Calculated properties

| Crystal | Space group | Case | Theory | Remark | Surface energy γ [J m-2] |
|---|---|---|---|---|---|
| InGaSb2 | P3m1 | (11-20) surface, 4.4 Å film | PBE+D3(BJ) | doubtful: it includes the strain energy of another functional's geometry | 0.5 |